First-principles data

Within DFT-PBEsol, the Sn3Mg6Sr2 (10-10) surface (space group P-62m) (thickness t = 22.4 Å) is found to have an E_vac − E_F of 3.5 eV.